Computed values

r2SCAN shifted to the HSE06 gap gives iron arsenide (FeAs4) [C2/m, no. 12] a refractive index along the b axis at 589 nm of 4.68, a refractive index for 589 nm light polarised parallel to the a-axis of 4.75 and a refractive index along c* at a wavelength of 589 nm of 5.15.

r2SCAN shifted to the HSE06 gap predicts that barium iridium niobium oxide (Ba4Ir3NbO12) [R-3m, no. 166] has a real part of the refractive index at 589 nm with the electric field perpendicular to c of 2.34 and a refractive index at 589 nm for light polarized along c of 3.78.

r2SCAN shifted to the HSE06 gap + SOC gives Pb2Cs3P7O21 [P-1, no. 2] a principal refractive index at 589 nm (34° from b) of 1.67, a real part of the refractive index at 589 nm with the electric field 32° off the a axis of 1.67 and a n(589 nm) at 39° from c of 1.69.

r2SCAN shifted to the HSE06 gap predicts that scandium indium iridium oxide (ScInIrO6) [P-31c, no. 163] has a real part of the refractive index at 589 nm with the electric field perpendicular to c of 3.36 and a refractive index at 589 nm for light polarized along c of 4.19.

r2SCAN shifted to the HSE06 gap gives silver scandium fluoride (Ag3ScF6) [P6322, no. 182] a real part of the refractive index at 589 nm with the electric field perpendicular to c of 1.66 and a refractive index at 589 nm for light polarized along c of 1.65.

r2SCAN+U shifted to the HSE06 gap predicts that rubidium uranium bromide (Rb4UBr7) [C2/m, no. 12] has a n(589 nm) at 25° from c of 1.67, a real part of the refractive index at 589 nm with the electric field 41° off the a axis of 1.69 and a refractive index along the b axis at 589 nm of 1.73.

r2SCAN shifted to the HSE06 gap predicts that UNa2B2O7 [C2/c, no. 15] has a real part of the refractive index at 589 nm with the electric field 5° off the a axis of 1.71, a refractive index along the b axis at 589 nm of 1.78 and a refractive index (589 nm, nearly ⊥ ab plane) of 1.80.

r2SCAN shifted to the HSE06 gap + SOC predicts that strontium silver lead bromide (SrAg2PbBr6) [R-3, no. 148] has a real part of the refractive index at 589 nm with the electric field perpendicular to c of 2.12 and a refractive index at 589 nm for light polarized along c of 2.17.

r2SCAN+rVV10 shifted to the HSE06 gap predicts that BaAgSbSe3 [P21/m] has a real part of the refractive index at 589 nm with the electric field 19° off the a axis of 3.58, a n(589 nm) at 35° from c of 3.69 and a refractive index along the b axis at 589 nm of 4.04.

r2SCAN shifted to the HSE06 gap gives radium indium fluoride (RaIn2F8) [C2/m, no. 12] a n(589 nm) at 36° from c of 1.59, a real part of the refractive index at 589 nm with the electric field 28° off the a axis of 1.60 and a refractive index along the b axis at 589 nm of 1.61.

r2SCAN+rVV10 shifted to the HSE06 gap predicts that SnSb3As [Cc, no. 9] has a n(589 nm) at 29° from c of 4.82, a real part of the refractive index at 589 nm with the electric field 40° off the a axis of 5.50 and a refractive index along the b axis at 589 nm of 5.78.

r2SCAN+rVV10 shifted to the HSE06 gap predicts that Al2TeSCl2 [Cm, no. 8] has a n(589 nm) at 8° from c of 2.02, a n (λ = 589 nm, E nearly ⊥ bc) of 2.08 and a refractive index along the b axis at 589 nm of 2.20.

r2SCAN+rVV10 shifted to the HSE06 gap gives C16H14S4 [P21/c, no. 14] a n(589 nm) at 34° from c of 1.69, a real part of the refractive index at 589 nm with the electric field 17° off the a axis of 2.21 and a refractive index along the b axis at 589 nm of 2.29.

r2SCAN shifted to the HSE06 gap predicts that KY(SeO3)2 [Pnma] has a refractive index for 589 nm light polarised parallel to the a-axis of 1.71, a refractive index along the b axis at 589 nm of 1.83 and a refractive index at 589 nm for light polarized along c of 1.79.

r2SCAN+rVV10 shifted to the HSE06 gap predicts that C10H8Cu3I3N2S [P-1] has a principal refractive index at 589 nm (23° from b) of 2.16, a real part of the refractive index at 589 nm with the electric field 18° off the a axis of 2.29 and a n(589 nm) at 65° from c of 2.83.

r2SCAN+U shifted to the HSE06 gap gives Na2TlUCl6 [R3] a real part of the refractive index at 589 nm with the electric field perpendicular to c of 1.80 and a refractive index at 589 nm for light polarized along c of 1.79.